First-principles data

Crystal & Case & Functional & Remark & Result \\
\hline
SnO$_{2}$ (P42/mnm) doped on the Sn site at an atomic ratio Te/(Te+Sn) of 4.17% (1.1×10²¹ cm⁻³) & periodic array of neutral dopants, at the undoped r2SCAN lattice, no spin-orbit coupling & LAK on r²SCAN geometries & not checked against measurements & calculated average in-gap impurity band energy relative to the VBM 1.57 eV; calculated lower edge of the in-gap impurity band relative to the VBM 1.22 eV; calculated top of the impurity band in the band gap, measured from the valence band maximum 1.66 eV; electron filling of the in-gap dopant band 100 %; Te contribution to the impurity band in the band gap 27 %; in-gap IB weight on the NN atoms of Te 50 % \\
heavily doped Si (Fd-3m) with Se substituting for 1.56% of the host atoms (7.7×10²⁰ cm⁻³) & periodic array of neutral dopants, at the undoped r2SCAN lattice, no spin-orbit coupling & r2SCAN & not checked against measurements; its carriers are neither clearly free nor bound & calculated average in-gap impurity band energy relative to the VBM 0.80 eV; calculated lower edge of the in-gap impurity band relative to the VBM 0.36 eV; calculated top of the impurity band in the band gap, measured from the valence band maximum 0.98 eV; electron filling of the in-gap dopant band 89 %; Se contribution to the impurity band in the band gap 13 %; in-gap IB weight on the NN atoms of Se 36 % \\
AlP (space group F-43m) doped with Ge to 1.5×10²¹ cm⁻³ (6.25% substitution of P) & periodic array of neutral dopants, at the undoped r2SCAN lattice, no spin-orbit coupling & TASK on r²SCAN geometries & not checked against measurements; its carriers are neither clearly free nor bound; the valence band edge is ill-defined & calculated average in-gap impurity band energy relative to the VBM 0.23 eV; calculated lower edge of the in-gap impurity band relative to the VBM -0.08 eV; calculated top of the impurity band in the band gap, measured from the valence band maximum 0.50 eV; electron filling of the in-gap dopant band 76 %; Ge contribution to the impurity band in the band gap 33 %; in-gap IB weight on the NN atoms of Ge 15 % \\
MgZnO$_{2}$, Pmc2₁ phase, with 6.25% of Zn replaced by Sn (1.3 × 10^21 cm^-3) & ordered alloy, periodic array of neutral dopants, at the undoped r2SCAN lattice, no spin-orbit coupling & r2SCAN & not checked against measurements & calculated average in-gap impurity band energy relative to the VBM 1.63 eV; calculated lower edge of the in-gap impurity band relative to the VBM 1.40 eV; calculated top of the impurity band in the band gap, measured from the valence band maximum 1.69 eV; electron filling of the in-gap dopant band 100 %; Sn contribution to the impurity band in the band gap 27 %; in-gap IB weight on the NN atoms of Sn 51 % \\
Te-substituted 4H-SiC (P63mc, dopant concentration 7.6×10²⁰ cm⁻³, 1.56% of C positions) & periodic array of neutral dopants, site beside 4 Si (hexagonal), at the undoped r2SCAN lattice, site symmetry m, no spin-orbit coupling & r2SCAN & not checked against measurements; another form is close in energy, and other methods may prefer it & calculated average in-gap impurity band energy relative to the VBM 1.90 eV; calculated lower edge of the in-gap impurity band relative to the VBM 1.55 eV; calculated top of the impurity band in the band gap, measured from the valence band maximum 2.05 eV; electron filling of the in-gap dopant band 100 %; Te contribution to the impurity band in the band gap 5 %; in-gap IB weight on the NN atoms of Te 24 % \\
Ti-substituted rutile GeO$_{2}$ (P42/mnm) ([Ti] = 2.2×10²¹ cm⁻³, 6.25% of Ge sites) & periodic array of neutral dopants, at the undoped r2SCAN lattice, no spin-orbit coupling & TASK on r²SCAN geometries & not checked against measurements & calculated average in-gap impurity band energy relative to the VBM 3.16 eV; calculated lower edge of the in-gap impurity band relative to the VBM 3.09 eV; calculated top of the impurity band in the band gap, measured from the valence band maximum 3.21 eV; electron filling of the in-gap dopant band 0.0 %; Ti contribution to the impurity band in the band gap 87 %; in-gap IB weight on the NN atoms of Ti 2 % \\